[PBEsol] Cs₂CaThSe₄ [P2/m]: static permittivity = 11.6